We ran DD-PBE0 on HSE06 geometries on a Ga_Si center in 4H-silicon carbide (space group P63mc) (4H polytype, charge 0, spin 1/2, on the hexagonal site of Si, about C1 symmetry, nucleus: C with 4 Si at 1.89 to 1.90 Å, 6.27 Å from the atom with the most spin) and found that its carbon-13 contact hyperfine coupling is 4.64 MHz, its ¹³C anisotropic hyperfine parameter b (A∥ = a + 2b) is 6.74 MHz and its Voronoi spin population of the atom is 0.059 electrons.

When a free-standing 1.25 nm thick (101) film of IrSi (space group Pnma) (18 atomic layers, both faces Ir-terminated and cut 0.21 Å above the next Si layer, 300 K, current along [10-1]) is calculated with DFT-r2SCAN (remark: not checked against measurements; magnetic here, unlike the bulk, perhaps spuriously; functionals differ widely on its moments), the ballistic conductance normalised to width is 4.13 G₀/nm, the area-specific ballistic conductance G_bal/A is 0.257 ×10¹⁵ S/m², the ratio of ballistic conductance per cross-sectional area to that of the bulk is 0.991, the conductivity relative to bulk at the same constant relaxation time is 0.829 and the G↑/(G↑ + G↓) in the ballistic limit (↑ = majority spin) is 46 %.

We ran HISS on N substituting for O near the a-HfO2/a-InGa3Zn2O8 interface (layer: amorphous HfO2, distance from interface 1: 5.5 Å, bonded atoms: 4 Hf) (remark: one site in one model; includes a wider rearrangement of the stack; not converged with the cell's size; the same calculation in HSE06 missed its lab check) and found that its thermodynamic transition level ε(+5/+4) relative to the valence band maximum of amorphous InGa3Zn2O8 is 2.38 eV and its thermodynamic transition level ε(+4/+2) relative to the valence band maximum of amorphous InGa3Zn2O8 is 2.93 eV.

When a Sb_Ga center in zinc-blende gallium antimonide (space group F-43m) (total magnetic moment 1 μB for q = +1 and 0 μB for q = 0) is calculated with DD-r2SCAN (remark: such values missed their lab check), the Franck–Condon energy EFC in final charge state +1, from the ground-state geometry of initial charge state 0 is 0.06 eV, the Huang–Rhys factor on the q = +1 potential energy surface, starting from the q = 0 structure is 5.1, the effective phonon energy ħΩ in charge state +1, along the +1/0 configuration coordinate is 10 meV, the Franck–Condon energy EFC in final charge state 0, from the ground-state geometry of initial charge state +1 is 0.05 eV, the Huang–Rhys factor on the q = 0 potential energy surface, starting from the q = +1 structure is 4.7 and the effective phonon energy ħΩ in charge state 0, along the +1/0 configuration coordinate is 10 meV.

We ran DFT-HSE06 on an N vacancy with added 2 H near the interface of Si3N4 on Si(001) (2.1 Å into the amorphous Si3N4 from interface 1) (remark: one site in one model; one charge is only metastable; includes a wider rearrangement of the stack; the defect moves or rebonds away from this site; this method missed its lab check) and found that its thermodynamic charge-state transition energy (0/-1) from the top of the silicon valence band is -0.63 eV.

We ran DFT-r2SCAN on an O atom (bonded to 4 Zn; 3.55 Å from the defect) at an O vacancy (charge +2; the missing O was bonded to 1 Ga and 3 Zn; nearest metals Zn at 2.0 Å, Zn at 2.4 Å, Zn at 2.6 Å, Ga at 2.6 Å and Zn at 3.0 Å) in amorphous Ga-Zn oxide (Ga:Zn = 1:5) (remark: not checked against measurements; a learned potential made the glass; without the cell's charged background, about 0.2 eV higher per unit of positive charge; with the core hole its sign may differ) and found that its initial-state chemical shift of the O 1s binding energy from its mean in the defect-free film is 0.31 eV and its initial-state ΔBE(O 1s) vs. the same atom without the defect is 0.11 eV.

When a surface Hf atom (bonded to 5 O and F, and to N of the adsorbate; 3.3 Å below the adsorbate-free surface's top heavy atom) beside intact adsorbed Hf(NMe2)4 on amorphous HfO2 with 6.7 F per nm² (coverage 0.84 per nm²) is calculated with r2SCAN+rVV10 (remark: one small patch, and a learned potential made the glass; the surface is metastable, as it has a lower form), the shortest Hf–O bond is 2.01 Å, the maximum Hf–O bond length is 2.46 Å, the bonded Hf–F distance is 2.13 Å and the Hf–N bond length to the adsorbate is 2.47 Å.

We ran DFT-r2SCAN on the Sc_Ga–Si_Ga center in wurtzite gallium nitride (space group P63mc) (charge +1, C1 symmetry, atom: the defect's Si, with 4 N as neighbours) and found that its Einstein frequency along the stiffest axis (all other atoms fixed) is 559 cm⁻¹, its Einstein-oscillator wavenumber ν̃_E for one atom vibrating along its second-stiffest axis in an otherwise rigid lattice is 541 cm⁻¹ and its single-atom vibrational frequency in the softest direction with all other atoms frozen is 524 cm⁻¹.